Relaxed structures from a DFT study of these cases:
- an O vacancy with added S near the interface of amorphous HfO2 on amorphous In2O3
- an O vacancy near the interface of amorphous HfO2 on amorphous In2O3

They can include metastable forms and reference structures, such as a clean host or a free molecule. Learned potentials proposed many of the starting structures, and made any amorphous part.

A periodic cell (Hf40In52O157S, charge +1, net moment 1 μB), relaxed in r2SCAN:
250
Lattice="11 0 0 0 11 0 0 0 26.2338" pbc="T T T"
O 10.888 9.483 0.018
Hf 7.721 8.168 0.19
O 5.853 9.47 0.246
Hf 5.542 5.481 0.272
O 9.526 7.152 0.255
O 10.987 4.572 0.407
In 1.802 5.697 0.533
In 9.847 0.228 0.591
O 1.081 0.805 0.57
O 3.876 6.463 0.552
O 7.735 0.865 0.73
O 2.722 3.667 0.98
O 2.804 9.629 1.136
In 5.731 0.328 1.374
In 0.771 2.894 1.397
In 4.366 8.288 1.449
O 3.779 1.244 1.579
O 6.502 7.235 1.679
O 8.649 9.317 1.689
O 9.923 1.962 1.868
In 10.684 8.299 1.893
In 7.933 2.787 1.995
O 5.563 4.581 2.04
O 1.446 7.189 2.091
In 2.132 0.108 2.453
O 6.09 1.995 2.65
In 4.181 3.037 2.671
O 0.994 4.684 2.899
O 8.243 4.603 3.062
O 0.185 10.15 3.085
O 5.59 10.097 3.196
O 1.37 1.897 3.282
In 7.43 9.048 3.322
In 6.5 5.861 3.387
O 4.229 7.439 3.416
In 10.141 5.288 3.593
O 9.969 7.405 3.738
In 2.34 6.37 3.764
In 10.308 1.33 3.875
O 8.257 1.826 4.048
O 3.478 4.44 4.162
In 6.312 0.851 4.531
O 7.096 7.457 4.539
O 2.645 10.47 4.513
O 4.295 1.891 4.629
In 1.554 3.53 4.649
O 10.408 3.339 4.763
In 4.186 8.959 4.874
In 0.763 9.488 5.037
O 7.801 10.277 4.972
O 6.357 4.857 5.305
O 2.228 7.953 5.302
In 8.258 3.475 5.377
O 1.228 5.511 5.543
O 9.153 5.401 5.63
O 10.704 0.4 5.691
In 8.932 7.443 5.666
In 4.734 3.599 5.791
In 3.149 0.786 6.134
O 6.653 2.304 6.17
O 5.054 10.608 6.167
O 1.802 2.486 6.443
O 10.319 8.824 6.47
In 8.987 10.512 6.626
O 4.616 7.836 6.722
In 10.688 4.809 6.937
In 6.023 6.221 6.896
In 2.563 6.601 6.989
O 4.158 5.117 7.211
O 7.492 7.724 7.177
O 9.556 2.982 7.388
In 0.296 1.495 7.522
O 4.173 2.269 7.462
O 1.867 10.814 7.632
In 5.959 1.281 7.826
In 5.757 9.304 7.791
O 7.422 10.76 8.039
O 1.466 4.882 8.112
O 9.992 6.368 8.196
O 10.131 10.991 8.413
In 2.859 3.478 8.53
O 1.59 7.552 8.526
O 7.102 5.179 8.602
In 0.366 9.177 8.635
O 4.674 10.921 9.041
In 8.271 7.077 9.112
In 8.546 3.389 9.233
O 1.399 2.06 9.357
O 6.46 8.231 9.387
O 6.576 2.336 9.54
In 2.587 0.238 9.662
In 0.55 5.947 9.66
O 9.511 8.757 9.742
O 10.179 4.328 9.963
In 8.661 10.752 9.968
In 5.874 4.338 10.065
O 3.947 3.965 10.233
O 1.391 9.782 10.488
O 9.218 1.78 10.61
S 3.896 7.181 10.573
O 6.75 10.086 10.808
In 5.452 0.805 10.851
In 0.204 2.87 11.029
O 1.468 4.574 11.306
O 0.356 7.099 11.339
O 3.502 1.135 11.374
O 7.466 4.231 11.373
O 7.901 7.003 11.384
In 6.029 8.054 11.393
In 9.671 8.231 11.863
In 3.359 5.23 11.985
In 1.98 8.371 12.038
O 9.03 10.258 12.073
In 8.166 2.501 12.375
O 6.661 1.061 12.457
O 0.806 1.671 12.697
O 9.964 3.971 12.892
In 8.199 5.462 13.014
In 0.371 5.582 13.019
In 2.977 2.288 13.073
O 4.442 3.8 13.07
O 2.245 6.483 13.292
O 5.959 8.781 13.278
O 0.257 9.029 13.291
In 7.327 10.312 13.429
In 10.503 10.962 13.371
O 9.669 6.892 13.521
O 3.272 9.197 13.457
O 9.263 1.6 13.962
O 7.19 3.44 14.095
O 1.612 3.87 14.079
O 4.47 6.169 14.367
O 3.674 1.093 14.606
Hf 0.082 2.703 14.595
O 7.066 5.92 14.678
O 8.84 9.411 14.74
Hf 5.447 4.421 14.836
Hf 4.574 8.203 14.777
In 2.302 10.471 14.777
O 0.559 0.612 15.109
O 6.942 0.442 15.195
O 0.545 6.229 15.215
Hf 10.51 7.998 15.231
Hf 2.503 5.662 15.388
Hf 7.963 2.29 15.644
O 9.639 3.715 15.604
O 1.265 8.875 15.675
O 3.596 3.955 15.84
O 6.239 8.479 15.845
O 3.902 9.84 16.081
Hf 4.95 0.706 16.219
O 5.946 2.676 16.29
O 3.344 7.294 16.283
O 9.226 6.67 16.394
Hf 7.174 6.887 16.505
O 9.197 0.929 16.575
O 0.879 2.552 16.553
Hf 8.151 10.161 16.557
O 5.733 5.404 16.744
O 10.123 9.489 16.965
Hf 9.449 4.826 17.262
Hf 0.14 0.832 17.394
O 1.885 5.165 17.365
Hf 2.285 8.593 17.401
O 8.095 3.306 17.488
O 6.272 10.775 17.486
O 3.708 1.248 17.635
Hf 2.587 3.258 17.592
O 7.874 8.448 17.801
O 1.586 10.489 17.839
Hf 6.287 4.037 18.034
O 0.687 7.563 18.131
O 7.686 5.661 18.283
O 4.409 3.537 18.527
O 10.67 4.512 18.748
Hf 9.948 8.666 18.838
O 8.492 10.465 18.816
O 1.523 1.752 18.898
O 10.12 1.593 19.038
Hf 6.59 9.722 19.132
O 3.2 9.095 19.196
Hf 1.258 5.881 19.34
Hf 2.956 0.223 19.355
O 5.864 7.875 19.372
O 2.15 3.949 19.631
O 3.192 6.317 19.6
O 9.086 7.225 19.919
O 4.98 10.763 19.91
Hf 0.265 2.98 20.114
O 6.149 4.503 20.106
Hf 7.17 6.443 20.228
O 10.517 9.945 20.261
Hf 8.963 0.648 20.427
Hf 4.095 3.716 20.501
Hf 4.06 7.73 20.522
O 7.217 1.829 20.581
O 0.54 7.464 20.644
O 3.686 1.75 20.765
O 7.203 10.266 21.06
O 0.306 4.949 21.172
O 1.951 10.786 21.187
O 9.599 2.528 21.329
O 8.452 5.163 21.296
Hf 5.639 0.812 21.535
O 5.501 6.697 21.532
Hf 0.875 9.134 21.733
Hf 7.468 3.516 21.819
Hf 9.93 6.555 21.826
O 1.109 2.5 21.974
O 3.212 4.75 21.986
O 7.823 7.622 21.996
O 2.814 8.094 22.058
O 5.386 2.877 22.15
O 9.334 0.152 22.371
O 10.037 8.55 22.64
O 4.272 10.946 22.721
Hf 2.477 1.077 22.809
Hf 8.069 9.578 22.874
Hf 1.331 4.465 23.009
O 6.489 4.794 23.204
O 0.661 6.477 23.217
Hf 10.246 1.811 23.269
Hf 6.528 6.809 23.386
O 6.796 0.334 23.507
O 8.219 2.781 23.499
Hf 4.465 4.393 23.594
O 6.192 8.838 23.653
O 0.816 0.614 23.79
O 3.011 2.824 23.807
O 1.183 9.051 23.822
O 9.208 6.303 23.889
O 10.764 3.679 23.995
O 4.604 6.421 24.019
Hf 2.656 7.315 24.004
O 2.507 5.236 24.512
Hf 5.042 10.308 24.519
Hf 10.493 7.881 24.674
O 8.61 9.042 24.803
O 3.138 0.413 24.862
O 3.558 8.907 24.914
O 9.373 1.134 25.008
Hf 7.445 1.77 25.075
In 9.403 4.761 25.318
O 6.91 6.558 25.443
O 4.985 3.865 25.49
O 5.494 1.125 25.577
O 1.308 7.402 25.605
Hf 1.813 10.054 25.577
In 3.547 2.227 25.858
O 7.853 3.586 26.171

A periodic cell (Hf40In52O157S, charge +1, net moment 1 μB), relaxed in r2SCAN:
250
Lattice="11 0 0 0 11 0 0 0 26.2338" pbc="T T T"
O 10.902 9.483 0.009
O 9.542 7.153 0.244
Hf 7.738 8.204 0.207
O 5.893 9.472 0.213
Hf 5.573 5.46 0.323
O 0.045 4.588 0.354
In 1.844 5.727 0.532
In 9.867 0.242 0.593
O 1.103 0.787 0.581
O 3.939 6.494 0.61
O 7.749 0.895 0.718
O 2.741 3.677 0.995
O 2.866 9.598 1.163
In 5.769 0.315 1.377
In 0.777 2.922 1.406
O 3.797 1.228 1.578
In 4.477 8.314 1.554
O 8.684 9.366 1.67
O 6.59 7.302 1.789
O 9.932 1.994 1.856
In 10.683 8.303 1.908
In 7.937 2.821 2.002
O 5.587 4.615 2.107
O 1.444 7.181 2.118
In 2.159 0.096 2.468
O 6.099 1.997 2.638
In 4.198 3.029 2.665
O 0.923 4.676 2.897
O 5.662 10.015 3.139
O 0.219 10.132 3.067
O 8.182 4.62 3.162
O 1.363 1.888 3.279
In 7.566 8.968 3.376
In 6.389 5.962 3.518
O 4.316 7.365 3.505
In 10.108 5.372 3.636
O 9.826 7.479 3.743
In 2.363 6.347 3.767
In 10.306 1.359 3.879
O 8.264 1.834 4.013
O 3.453 4.43 4.138
In 6.318 0.814 4.506
O 2.684 10.42 4.51
O 4.292 1.876 4.6
In 1.54 3.521 4.63
O 10.388 3.365 4.817
O 7.069 7.524 4.757
O 7.851 10.314 4.936
In 4.245 8.918 4.967
In 0.769 9.46 5.015
In 8.155 3.545 5.261
O 2.247 7.93 5.306
O 6.276 4.928 5.399
O 1.182 5.514 5.505
O 9.103 5.405 5.647
O 10.764 0.378 5.658
In 4.703 3.583 5.771
In 8.856 7.411 5.935
In 3.174 0.754 6.117
O 6.645 2.318 6.114
O 5.103 10.604 6.158
O 1.831 2.466 6.418
O 10.304 8.825 6.483
In 9.026 10.57 6.581
In 10.669 4.677 6.859
O 4.595 7.874 6.877
In 2.473 6.569 6.972
In 5.888 6.167 7.123
O 4.023 5.064 7.186
O 9.663 2.837 7.406
In 0.347 1.44 7.521
O 4.185 2.256 7.451
O 7.344 7.692 7.606
O 1.866 10.789 7.629
In 5.967 1.272 7.765
O 10.037 6.372 8.025
In 5.798 9.298 7.95
O 7.446 10.771 7.966
O 1.403 4.822 8.086
O 10.143 10.936 8.427
In 2.855 3.466 8.501
O 7.314 4.862 8.484
O 1.613 7.525 8.578
In 0.324 9.115 8.612
O 4.604 10.879 8.945
In 8.59 3.202 9.16
In 8.384 6.702 9.198
O 1.387 2.061 9.374
O 5.475 6.358 9.428
In 2.552 0.234 9.647
O 6.596 2.18 9.569
In 0.536 5.924 9.613
O 9.469 8.633 9.71
In 8.614 10.638 9.901
In 5.939 4.238 10.004
O 10.04 4.415 9.987
O 3.969 3.91 10.214
O 6.62 9.705 10.244
S 4.229 7.078 10.303
O 1.37 9.757 10.494
O 9.243 1.711 10.637
In 5.486 0.551 10.763
In 0.148 2.923 11.006
O 1.455 4.591 11.225
O 7.877 6.923 11.29
O 0.314 7.103 11.297
O 3.556 1.015 11.351
O 7.427 4.18 11.439
In 6.143 8.066 11.411
In 9.613 8.192 11.832
In 3.381 5.166 11.872
O 8.916 10.197 12.038
In 1.836 8.456 12.088
In 8.032 2.391 12.324
O 6.618 0.884 12.397
O 0.844 1.708 12.647
O 10.042 3.976 12.901
In 3.044 2.227 12.988
In 0.423 5.622 12.966
O 2.351 6.581 13.018
O 4.437 3.793 13.063
In 8.247 5.329 13.064
In 10.499 0.041 13.214
O 5.913 8.799 13.265
O 0.145 9.069 13.28
O 3.225 9.239 13.425
O 9.629 6.875 13.486
In 7.322 10.278 13.523
O 9.244 1.608 13.902
O 7.187 3.412 14.084
O 1.631 3.943 14.061
O 4.426 6.144 14.398
Hf 0.102 2.74 14.545
O 3.684 1.114 14.605
O 7.057 5.898 14.66
Hf 5.437 4.407 14.833
Hf 4.512 8.193 14.768
O 8.768 9.331 14.802
In 2.282 10.522 14.781
O 0.522 0.636 15.028
O 0.628 6.322 15.061
O 6.95 0.46 15.222
Hf 10.482 8.03 15.212
Hf 2.51 5.622 15.411
Hf 7.975 2.302 15.638
O 9.652 3.72 15.6
O 1.238 8.916 15.651
O 6.161 8.43 15.836
O 3.608 3.925 15.853
O 3.881 9.852 16.059
Hf 4.949 0.716 16.221
O 5.953 2.681 16.288
O 3.296 7.309 16.266
O 9.26 6.65 16.368
O 0.905 2.549 16.517
Hf 7.18 6.889 16.478
O 9.21 0.947 16.563
Hf 8.163 10.186 16.594
O 5.736 5.409 16.737
O 10.134 9.518 16.98
Hf 9.438 4.822 17.276
O 1.872 5.164 17.331
Hf 0.141 0.857 17.378
Hf 2.26 8.62 17.382
O 8.092 3.303 17.489
O 6.257 10.761 17.487
O 3.715 1.26 17.638
Hf 2.592 3.245 17.602
O 7.875 8.45 17.773
O 1.593 10.521 17.817
Hf 6.286 4.049 18.033
O 0.681 7.566 18.116
O 7.691 5.67 18.271
O 4.412 3.551 18.529
O 10.678 4.522 18.743
Hf 9.961 8.675 18.85
O 8.485 10.471 18.815
O 1.528 1.77 18.89
O 10.127 1.603 19.029
Hf 6.584 9.719 19.138
O 3.187 9.105 19.175
Hf 2.957 0.228 19.361
Hf 1.254 5.899 19.35
O 5.862 7.875 19.354
O 2.152 3.969 19.621
O 3.186 6.333 19.59
O 9.072 7.249 19.919
O 4.975 10.748 19.923
Hf 0.273 2.993 20.117
O 6.148 4.52 20.105
Hf 7.164 6.454 20.239
O 10.52 9.966 20.259
Hf 8.962 0.665 20.425
Hf 4.101 3.726 20.508
Hf 4.061 7.746 20.509
O 7.215 1.844 20.578
O 0.526 7.489 20.631
O 3.701 1.759 20.749
O 7.207 10.276 21.056
O 0.314 4.973 21.165
O 1.955 10.804 21.181
O 9.603 2.541 21.32
O 8.456 5.172 21.289
Hf 5.642 0.82 21.541
O 5.504 6.728 21.53
Hf 0.878 9.155 21.739
Hf 7.464 3.531 21.823
Hf 9.92 6.575 21.835
O 1.128 2.531 21.963
O 3.217 4.76 21.989
O 7.827 7.625 22.002
O 2.805 8.11 22.036
O 5.385 2.89 22.153
O 9.327 0.171 22.364
O 10.04 8.57 22.64
O 4.271 10.967 22.723
Hf 2.474 1.091 22.821
Hf 8.071 9.593 22.876
Hf 1.33 4.484 23.012
O 6.486 4.814 23.205
O 0.655 6.495 23.222
Hf 10.239 1.83 23.269
Hf 6.531 6.827 23.41
O 6.8 0.352 23.504
O 8.211 2.796 23.497
Hf 4.462 4.411 23.611
O 6.195 8.858 23.631
O 0.801 0.637 23.757
O 3.013 2.835 23.824
O 1.195 9.072 23.819
O 9.195 6.327 23.889
O 10.751 3.706 23.971
O 4.6 6.443 23.995
Hf 2.667 7.336 23.987
O 2.515 5.258 24.513
Hf 5.048 10.317 24.522
Hf 10.505 7.907 24.679
O 8.617 9.056 24.803
O 3.125 0.404 24.867
O 3.581 8.911 24.892
O 9.378 1.158 25.008
Hf 7.445 1.791 25.083
In 9.42 4.801 25.332
O 4.985 3.884 25.509
O 6.886 6.596 25.484
O 5.496 1.136 25.576
O 1.348 7.444 25.61
Hf 1.851 10.011 25.628
In 3.543 2.215 25.873
O 7.849 3.632 26.18

A periodic cell (Hf40In52O157S), relaxed in r2SCAN:
250
Lattice="11 0 0 0 11 0 0 0 26.2338" pbc="T T T"
O 10.891 9.478 0.018
O 9.531 7.135 0.249
Hf 7.725 8.147 0.197
Hf 5.593 5.47 0.313
O 5.854 9.464 0.253
O 0 4.566 0.422
In 1.829 5.686 0.533
O 3.913 6.447 0.533
In 9.844 0.224 0.608
O 1.076 0.801 0.578
O 7.735 0.872 0.739
O 2.729 3.664 0.988
O 2.818 9.636 1.129
In 5.73 0.325 1.386
In 0.777 2.888 1.418
In 4.361 8.271 1.453
O 3.78 1.249 1.593
O 6.51 7.187 1.647
O 8.671 9.316 1.671
O 9.92 1.959 1.89
In 10.727 8.287 1.894
In 7.931 2.814 2.025
O 5.574 4.577 2.085
O 1.512 7.192 2.077
In 2.137 0.102 2.464
O 6.094 1.986 2.654
In 4.191 3.037 2.702
O 1.023 4.687 2.905
O 8.239 4.656 3.033
O 0.22 10.122 3.083
O 5.602 10.107 3.206
O 1.375 1.893 3.291
In 7.464 9.108 3.317
In 6.478 5.889 3.441
O 4.274 7.438 3.424
In 10.15 5.26 3.58
O 10.039 7.38 3.725
In 2.363 6.377 3.782
In 10.293 1.356 3.909
O 8.249 1.913 4.072
O 3.506 4.46 4.183
O 7.16 7.506 4.496
O 2.684 10.48 4.516
In 6.319 0.883 4.559
O 4.316 1.938 4.661
In 1.586 3.531 4.66
O 10.438 3.35 4.764
In 4.239 8.973 4.899
O 7.87 10.366 4.915
In 0.805 9.503 5.053
O 2.264 7.96 5.3
O 6.387 4.929 5.389
In 8.259 3.504 5.456
O 9.204 5.394 5.629
O 1.277 5.511 5.561
In 8.977 7.428 5.63
O 10.694 0.378 5.688
In 4.773 3.64 5.845
In 3.176 0.791 6.15
O 6.658 2.317 6.219
O 5.09 10.642 6.189
O 1.809 2.469 6.442
O 10.368 8.804 6.464
In 8.976 10.436 6.636
O 4.639 7.864 6.713
In 10.738 4.793 6.939
In 2.598 6.616 7.005
In 6.044 6.263 7.09
O 7.614 7.781 7.154
O 4.181 5.132 7.267
O 9.605 2.953 7.362
In 0.304 1.459 7.515
O 4.182 2.274 7.506
O 1.855 10.804 7.615
In 5.933 1.195 7.813
In 5.771 9.201 7.968
O 7.393 10.669 8.026
O 1.499 4.874 8.126
O 10.035 6.331 8.207
O 10.095 10.975 8.41
O 7.235 4.945 8.537
O 1.579 7.551 8.52
In 2.868 3.466 8.585
In 0.322 9.147 8.635
O 4.626 10.817 9.019
In 8.289 6.979 9.09
O 6.173 7.47 9.14
In 8.593 3.305 9.205
O 1.397 2.043 9.365
O 6.578 2.205 9.559
In 2.561 0.205 9.658
In 0.578 5.922 9.676
O 9.461 8.714 9.722
In 5.927 4.229 10.009
O 10.202 4.286 9.959
In 8.611 10.71 9.972
O 3.979 4.086 10.23
O 1.298 9.809 10.489
O 9.21 1.741 10.625
S 3.732 7.329 10.632
O 6.711 9.948 10.632
In 5.478 0.644 10.855
In 0.201 2.849 11.054
In 6.031 8.04 11.203
O 3.528 1.137 11.323
O 1.497 4.553 11.323
O 7.897 6.975 11.347
O 0.322 7.078 11.347
O 7.456 4.197 11.388
In 9.631 8.208 11.85
In 3.379 5.294 11.99
In 1.925 8.403 12.053
O 8.985 10.232 12.071
In 8.101 2.449 12.367
O 6.594 1.04 12.504
O 0.812 1.649 12.714
O 9.972 3.954 12.897
In 2.987 2.283 13.027
In 8.18 5.437 13.004
In 0.358 5.57 13.016
O 4.42 3.816 13.07
O 5.92 8.702 13.175
O 2.211 6.486 13.33
O 0.212 9.015 13.295
In 7.253 10.261 13.396
In 10.433 10.936 13.404
O 9.642 6.873 13.523
O 3.233 9.237 13.47
O 9.242 1.606 13.958
O 7.18 3.443 14.1
O 1.6 3.872 14.093
O 4.459 6.165 14.339
O 3.656 1.118 14.606
Hf 0.073 2.702 14.582
O 7.052 5.913 14.675
Hf 4.558 8.201 14.71
O 8.818 9.423 14.72
Hf 5.433 4.419 14.826
In 2.278 10.501 14.792
O 0.519 0.608 15.122
O 6.923 0.43 15.192
O 0.516 6.222 15.246
Hf 10.491 7.988 15.223
Hf 2.482 5.66 15.376
Hf 7.947 2.285 15.635
O 9.63 3.708 15.605
O 1.244 8.88 15.665
O 3.587 3.962 15.847
O 6.227 8.491 15.787
O 3.89 9.846 16.075
Hf 4.938 0.702 16.207
O 5.932 2.675 16.289
O 3.336 7.298 16.252
O 9.192 6.676 16.389
Hf 7.142 6.895 16.487
Hf 8.129 10.158 16.539
O 9.178 0.924 16.58
O 0.874 2.553 16.554
O 5.71 5.41 16.739
O 10.097 9.47 16.95
Hf 9.435 4.832 17.248
Hf 0.125 0.843 17.39
O 1.877 5.17 17.37
Hf 2.283 8.598 17.371
O 8.081 3.313 17.48
O 6.259 10.779 17.491
O 3.7 1.246 17.636
Hf 2.58 3.263 17.586
O 7.839 8.455 17.784
O 1.568 10.494 17.827
Hf 6.273 4.042 18.023
O 0.685 7.57 18.124
O 7.666 5.667 18.276
O 4.4 3.536 18.529
O 10.654 4.519 18.743
Hf 9.944 8.671 18.831
O 8.492 10.458 18.819
O 1.51 1.753 18.904
O 10.104 1.604 19.039
Hf 6.586 9.724 19.128
O 3.186 9.101 19.178
Hf 2.945 0.225 19.346
Hf 1.25 5.885 19.328
O 5.852 7.88 19.359
O 2.14 3.952 19.631
O 3.183 6.322 19.599
O 9.069 7.239 19.913
O 4.969 10.752 19.921
Hf 0.255 2.988 20.112
O 6.142 4.5 20.104
Hf 7.16 6.442 20.218
O 10.518 9.952 20.255
Hf 8.96 0.647 20.43
Hf 4.09 3.716 20.502
Hf 4.05 7.744 20.506
O 7.213 1.829 20.587
O 0.525 7.469 20.633
O 3.684 1.749 20.763
O 7.2 10.268 21.063
O 0.296 4.952 21.171
O 1.947 10.791 21.19
O 9.595 2.53 21.336
O 8.446 5.165 21.286
Hf 5.634 0.811 21.536
O 5.493 6.707 21.51
Hf 0.871 9.136 21.728
Hf 7.461 3.52 21.823
Hf 9.924 6.559 21.822
O 1.106 2.506 21.974
O 3.207 4.745 21.986
O 7.818 7.62 22.002
O 2.805 8.108 22.045
O 5.382 2.876 22.153
O 9.333 0.154 22.376
O 10.034 8.553 22.636
O 4.269 10.956 22.731
Hf 2.473 1.083 22.812
Hf 8.066 9.58 22.879
Hf 1.327 4.47 23.005
O 6.476 4.806 23.19
O 0.679 6.489 23.197
Hf 10.241 1.818 23.277
Hf 6.496 6.823 23.373
O 6.798 0.339 23.52
O 8.212 2.787 23.506
Hf 4.457 4.399 23.603
O 6.181 8.851 23.644
O 0.814 0.624 23.795
O 3.013 2.826 23.813
O 1.177 9.058 23.822
O 9.242 6.296 23.887
O 10.765 3.684 24.001
O 4.575 6.44 23.969
Hf 2.645 7.321 23.993
O 2.504 5.236 24.512
Hf 5.04 10.314 24.529
Hf 10.494 7.883 24.672
O 8.605 9.03 24.802
O 3.137 0.423 24.871
O 3.552 8.913 24.906
O 9.374 1.141 25.02
Hf 7.445 1.778 25.091
In 9.414 4.776 25.341
O 6.909 6.556 25.415
O 4.997 3.877 25.496
O 5.495 1.129 25.588
O 1.306 7.39 25.603
Hf 1.814 10.061 25.581
In 3.557 2.234 25.87
O 7.847 3.605 26.184

A periodic cell (Hf40In52O157S, charge +5, net moment 1 μB), relaxed in r2SCAN:
250
Lattice="11 0 0 0 11 0 0 0 26.2338" pbc="T T T"
O 7.667 3.678 0.059
Hf 5.826 5.261 0.334
O 4.081 6.231 0.324
O 9.557 7.16 0.318
Hf 7.72 8.105 0.3
O 5.774 9.347 0.318
In 1.933 5.545 0.397
O 0.966 0.779 0.549
In 9.711 0.137 0.678
O 10.709 4.511 0.668
O 7.64 0.861 0.758
O 2.559 3.586 0.794
O 2.76 9.787 1.033
In 4.006 8.142 1.088
In 0.723 2.735 1.357
In 5.649 0.212 1.492
O 6.762 6.839 1.533
O 3.72 1.31 1.664
O 8.607 9.346 1.745
O 1.887 7.248 1.794
In 10.957 8.248 1.785
O 9.841 1.862 1.968
In 7.842 2.704 2.106
O 5.409 4.489 2.143
In 2.086 0.142 2.478
O 6.036 1.881 2.741
In 10.141 5.093 2.701
In 4.166 2.986 2.907
O 1.226 4.79 2.858
O 8.15 4.602 3.074
O 0.363 9.937 3.062
O 4.462 7.407 3.163
O 1.28 1.942 3.31
In 6.42 5.952 3.337
O 10.296 7.054 3.394
O 5.687 10.128 3.385
In 2.567 6.359 3.537
In 7.606 9.184 3.55
In 10.223 1.476 4.056
O 8.188 1.963 4.189
O 10.257 3.617 4.511
O 3.341 4.582 4.499
O 7.651 7.357 4.505
In 4.24 8.993 4.587
O 2.786 10.551 4.553
In 6.322 1.01 4.726
In 1.369 3.689 4.706
O 4.353 2.128 4.838
O 2.341 7.818 5.113
In 0.943 9.587 5.075
O 7.785 10.444 5.134
O 6.29 5.063 5.213
In 8.226 3.778 5.321
In 9.833 6.916 5.403
O 10.636 0.255 5.676
O 0.647 5.593 5.811
In 4.725 3.888 6.096
In 3.187 0.96 6.232
O 1.605 2.378 6.301
O 6.646 2.718 6.289
In 6.551 6.803 6.316
O 5.116 8.299 6.302
O 10.604 8.614 6.391
O 5.157 0.096 6.521
O 8.802 5.491 6.549
In 8.982 10.115 6.744
In 2.34 6.409 6.758
O 4.363 5.752 7.135
O 7.81 8.217 7.294
In 0.286 1.312 7.531
O 9.613 2.787 7.473
In 10.686 4.621 7.463
O 1.951 10.718 7.627
O 4.109 2.477 7.738
In 6.056 1.532 7.828
In 5.83 9.508 7.853
O 1.761 4.717 8.209
O 7.46 10.882 8.199
O 10.216 10.71 8.418
O 10.628 6.722 8.456
O 2.231 7.434 8.618
In 0.51 8.891 8.609
In 8.632 7.14 8.832
In 4.211 6.616 9.083
O 7.403 5.339 9.17
O 5.852 7.876 9.219
In 8.542 3.228 9.28
In 2.993 3.332 9.324
O 1.328 1.869 9.427
O 6.665 2.363 9.59
O 4.601 10.449 9.626
In 2.587 0.1 9.675
O 10.335 4.294 9.708
In 0.951 5.8 9.855
O 9.546 8.724 9.886
In 8.722 10.772 10.001
O 4.275 4.812 10.089
O 1.381 9.601 10.526
O 9.26 1.782 10.749
S 7.044 5.569 10.705
In 5.606 1.085 10.867
O 3.595 1.693 10.978
In 0.217 2.797 11.022
O 7.901 6.815 10.998
O 6.845 10.319 11.023
In 5.42 8.798 11.064
O 1.86 4.283 11.201
O 3.799 7.398 11.151
O 7.78 4.388 11.302
O 0.543 6.824 11.661
In 9.835 8.201 11.846
In 3.653 5.373 12.015
In 2.067 8.311 12.081
O 9.137 10.21 12.129
In 8.235 2.73 12.547
O 6.604 1.437 12.638
O 0.995 1.591 12.735
O 10.18 3.647 12.762
In 3.033 2.273 12.95
O 6.114 8.665 13.132
O 4.392 3.802 13.154
In 10.92 5.477 13.24
In 7.287 10.502 13.212
In 10.636 10.992 13.244
O 3.373 9.299 13.334
O 0.291 8.967 13.389
O 9.375 6.972 13.457
O 2.986 6.554 13.686
O 9.302 1.536 14.005
O 5.641 6.121 14.118
O 1.437 4.044 14.151
In 7.471 7.24 14.18
O 7.279 3.616 14.3
O 3.73 1.093 14.536
Hf 0.133 2.572 14.633
Hf 4.425 7.976 14.608
O 8.715 9.193 14.801
In 2.388 10.46 14.797
Hf 5.424 4.213 14.865
O 0.562 0.448 15.104
O 0.362 6.33 15.136
O 6.993 0.352 15.177
Hf 10.577 8.203 15.273
Hf 2.28 5.517 15.452
Hf 7.988 2.224 15.642
O 9.729 3.661 15.594
O 6.209 8.13 15.72
O 1.432 8.806 15.714
O 3.559 3.959 15.845
O 4.036 9.694 15.918
O 8.57 6.463 16.141
Hf 4.98 0.571 16.172
O 3.437 7.091 16.226
O 5.949 2.523 16.315
O 0.971 2.375 16.531
O 9.242 0.904 16.595
Hf 8.193 10.172 16.567
O 5.856 5.217 16.701
O 10.188 9.534 16.97
Hf 9.314 4.819 17.175
Hf 6.818 6.999 17.214
O 1.697 5.041 17.31
Hf 0.17 0.7 17.448
O 8.11 3.235 17.459
Hf 2.343 8.362 17.484
O 6.268 10.59 17.451
O 3.678 1.121 17.555
Hf 2.579 3.16 17.615
O 8.04 8.473 17.823
O 0.519 7.448 17.952
O 1.542 10.282 17.992
Hf 6.307 3.888 18.092
O 4.411 3.404 18.533
O 7.669 5.517 18.47
O 10.552 4.486 18.683
O 8.446 10.518 18.834
O 1.558 1.707 18.904
Hf 9.996 8.635 18.922
O 5.938 7.704 19.035
O 3.476 9.164 19.009
O 10.145 1.528 19.069
O 2.927 6.668 19.142
Hf 6.618 9.688 19.184
Hf 2.999 0.183 19.347
Hf 1.099 5.819 19.271
O 2.148 3.976 19.573
O 5.06 10.768 19.944
O 8.943 7.306 19.972
Hf 0.229 2.951 20.101
O 6.077 4.43 20.158
O 10.46 9.973 20.324
Hf 7.147 6.342 20.402
Hf 3.945 7.755 20.387
Hf 8.969 0.623 20.485
Hf 4.108 3.59 20.524
O 0.394 7.525 20.473
O 7.217 1.806 20.63
O 3.667 1.665 20.817
O 0.27 4.918 21.099
O 7.238 10.203 21.113
O 1.95 10.718 21.153
O 8.503 5.077 21.282
O 9.595 2.488 21.394
O 5.452 6.941 21.374
Hf 5.679 0.759 21.631
Hf 0.822 9.125 21.731
Hf 9.909 6.525 21.849
O 1.106 2.473 21.921
Hf 7.469 3.48 21.882
O 3.232 4.772 21.861
O 2.717 8.095 21.893
O 7.814 7.487 22.133
O 5.389 2.815 22.208
O 9.313 0.139 22.46
O 9.996 8.51 22.651
O 4.255 10.883 22.741
Hf 2.498 1.064 22.764
Hf 1.346 4.41 22.93
Hf 8.086 9.54 22.934
O 6.396 4.926 22.986
O 0.768 6.477 22.989
Hf 10.235 1.78 23.351
Hf 6.323 6.918 23.421
O 6.781 0.41 23.551
Hf 4.426 4.405 23.56
O 6.15 8.934 23.617
O 2.995 2.835 23.699
O 8.224 2.944 23.654
O 0.818 0.588 23.791
O 4.424 6.484 23.756
O 1.143 9.022 23.817
O 9.411 6.196 23.932
Hf 2.538 7.298 23.91
O 10.867 3.633 24.073
O 2.496 5.192 24.432
Hf 4.977 10.285 24.584
Hf 10.439 7.849 24.713
O 3.126 0.474 24.819
O 8.567 8.984 24.842
O 3.467 8.878 24.947
O 9.321 1.174 25.089
Hf 7.359 1.767 25.14
In 9.333 4.612 25.272
O 6.893 6.554 25.321
O 5.075 3.777 25.371
O 1.201 7.178 25.525
Hf 1.715 10.198 25.497
O 5.447 1.033 25.676
In 3.608 2.232 25.86
O 10.87 9.466 26.219
